Relaxed structures from a DFT study of the etch step (*O)2SiF2 + HCl(g) → (*O)SiClF2 + *OH (HCl breaking the Si-O back bond; once the site has reacted with 1 HF) on amorphous SiO2 with 4.1 F per nm²

They can include metastable forms, forms that only their symmetry keeps from distorting, and reference structures, such as a clean host or a free molecule. Many lattices were held, and may come from another functional. Learned potentials proposed many of the starting structures, and made any amorphous part.

A slab (1 Cl, 7 F, 8 H, 54 O and 29 Si atoms), relaxed in r2SCAN+rVV10 with the first 34 atoms held:
99
Lattice="12.0481 0 0 -0.1842 12.0409 0 0 0 25" pbc="T T F"
H 6.495 8.504 6
H 1.397 2.37 6.221
H 5.891 4.253 6.189
H 11.44 11.547 6.236
O 0.269 11.59 6.618
O 0.771 2.226 6.933
O 8.161 3.645 7.092
H 10.634 4.226 7.212
Si 6.606 3.958 7.436
Si 6.571 8.685 7.449
Si 0.771 0.764 7.654
O 7.192 10.182 7.744
H 2.94 4.14 7.884
Si 9.444 3.98 8.027
O 5.941 2.668 8.148
O 7.549 7.546 8.092
O 5.076 8.57 8.086
O 2.237 0.405 8.21
O 6.488 5.182 8.481
O 9.145 0.083 8.704
O 11.695 0.874 8.784
O 9.067 5.368 8.81
O 3.884 10.753 8.875
O 9.703 2.679 8.951
Si 7.654 6.183 8.968
Si 7.948 10.878 9
Si 3.326 0.06 9.346
Si 10.2 1.178 9.301
Si 4.285 9.267 9.312
O 8.806 9.659 9.647
O 2.968 8.441 9.835
O 6.863 11.426 10.101
O 5.329 9.28 10.562
O 2.308 11.819 10.685
Si 2.94 4.274 9.352
O 2.979 5.87 9.501
Si 5.337 2.517 9.638
O 4.485 1.144 9.657
O 4.304 3.694 10.008
O 1.697 3.594 10.176
O 7.352 6.476 10.528
O 6.594 2.671 10.644
Si 2.873 7.026 10.597
O 10.252 1.042 10.905
Si 9.278 9.53 11.196
O 1.459 6.798 11.358
O 10.835 9.878 11.375
O 4.169 7.05 11.581
Si 1.259 3.258 11.716
Si 7.16 11.544 11.71
O 11.695 3.082 11.78
O 9.007 8.053 11.774
O 9.031 3.154 11.895
Si 4.995 8.417 11.93
Si 10.36 2.204 12.036
Si 7.518 2.557 11.965
Si 7.693 7.13 11.959
Si 2.042 0.282 12.144
O 8.411 10.59 12.052
O 7.741 0.983 12.177
O 2.003 1.904 12.224
O 0.347 11.795 12.307
O 6.437 7.995 12.524
O 1.67 4.524 12.666
Si 11.656 10.408 12.657
Si 1.232 6.082 12.797
O 5.981 11.151 12.752
O 4.033 9.258 12.913
O 8.038 5.994 13.049
O 0.64 9.232 13.051
O 6.762 3.253 13.207
F 4.551 4.554 13.324
O 2.766 11.603 13.269
O 11.744 6.148 13.354
O 10.4 1.486 13.479
F 4.502 2.036 13.563
O 2.04 7.053 13.84
Si 5.332 3.326 13.926
O 10.67 10.834 13.879
Si 3.441 10.316 13.989
Si 1.314 8.448 14.311
Si 6.082 11.271 14.389
Si 10.645 0.278 14.511
Si 8.466 5.889 14.59
O 6.68 0.678 14.939
F 8.827 4.395 14.918
Si 11.33 6.611 14.867
O 9.738 6.821 14.933
O 2.384 9.489 14.922
F 7.158 10.211 14.886
O 4.63 10.85 14.938
H 7.624 0.8 15.148
F 11.951 0.632 15.324
O 0.086 7.968 15.273
O 9.356 0.222 15.499
F 7.276 6.331 15.509
Cl 5.467 3.574 15.901
F 11.737 5.471 15.875
H 8.96 11.392 15.855
